Calculated properties

Crystal, Method, Result
"cubic BAs (110)/orthorhombic perovskite BaTiO₃ (100), fit 3", r²SCAN+rVV10 with HSE06 band edges, valence-band offset (BAs minus BaTiO₃) 2.70 eV; conduction-band offset (BAs minus BaTiO₃) 0.938 eV
ML SnSe₂ in contact with graphite, r²SCAN+rVV10, Wad (unrelaxed) 0.285 J/m²; interlayer spacing at the contact 3.48 Å; contact work function 4.47 eV; shift of the vacuum level caused by the 2D overlayer 0.782 eV